First-principles data

| Compound | Symmetry | Functional | Remark | Result |
|---|---|---|---|---|
| orthorhombic K4NaLi3S2Se2 | #42 | DFT (r2SCAN) | doubtful | hole mass (harmonic mean over directions) 1.280 m_e |
| orthorhombic AgAlSSe | #24 | SG4 | doubtful | hole mass (harmonic mean over directions) 0.980 m_e |
| CaSc2SnO6 | R3 | DFT (PBEsol) | - | hole mass (harmonic mean over directions) 2.617 m_e; shear modulus (Hill average) 70.67 GPa; Young's modulus (Hill average) 184.5 GPa; elastic constant C11 278.2 GPa; elastic constant C12 135.6 GPa |
| monoclinic ZrSiN2O | #9 | DFT (r2SCAN) | doubtful | hole mass (harmonic mean over directions) 2.024 m_e |